Simulation summary

Formula; Case; Theory; Remark; Rice-Wang change in work of separation per solute atom, solute left in its as-cleaved position (negative if embrittling) [eV]
Mo solute at the Σ9(114)[1-10] STGB in fcc Ir; one solute per 1.25 nm² of boundary area; GGA-PBEsol; "only its sign in r2SCAN was checked against measurements; the parted cell's thin grains changed as it relaxed"; 0.75